{"formula": "amorphous SiO2 with 4.1 OH/nm²", "case": "(1,3-cyclohexadiene)(p-cymene)ruthenium adsorbed on a full inhibitor layer of (dimethylamino)trimethylsilane (bound by SiMe3(NMe2) + H* → SiC3H9* + C2H7N; 2.8 per nm²), 1.45 nm² slab cell, gas phase at 10 Pa", "xc": "transition-state theory on optB88-vdW//r²SCAN+rVV10", "remark": "not checked against measurements; one patch of a glass that a learned potential made; the slab has a lower form; with estimated vibrations", "log10 of the equilibrium fractional coverage by the intact molecule, ignoring reactions (250 °C)": -6.4}